Computed values

monoclinic (P21/c) ZrO2 with N on 1.56% of the anion sites and H on 1.56% of the anion sites (stress-free, Zr32O62NH cell) was studied in r2SCAN+rVV10, where its mean Z* of Zr equals 5.28 e, its mean Z* of O equals -2.66 e, its mean Z* of H equals -0.91 e and its mean Z* of N equals -3.31 e.